Q: What does r2SCAN+rVV10 give for the band of the bend of SiH bonded to three Si (4 modes per cell) at the reacting site before the step H* + H* → H2(g) (at two bonded surface atoms (Si-H and Si-H)) on H-covered Si(110) surface (lateral cell size 1.3 nm²) (remark: not checked against measurements; this method's intensities are noisy on Si and Ge, and weak ones by twofold or more)?
A: The out-of-plane IR intensity per cell is 2.4 km/mol.

Q: What does PBEsol give for the band of the O-H stretch of OH bonded to Hf and Si (one mode per cell) at the reacting site before the step Hf-O-H* + HfCl4 → Hf-O-HfCl3* + HCl (earlier: HfCl4 binds at O-H and loses Cl as HCl, then H2O replaces the grafted group's Cl with OH, releasing HCl (three times)) on α-cristobalite SiO2(101) with 4.9 single silanols per nm² (1.6 nm² cell) (remark: not checked against measurements)?
A: The out-of-plane IR intensity per cell is 23 km/mol.